Computed values

* Nd(0001) (P6₃/mmc)/CaO₂(001) (I4/mmm) stack: r2SCAN+rVV10 minimum atom–atom distance between film and substrate 2.19 Å, interface dipole barrier 0.579 eV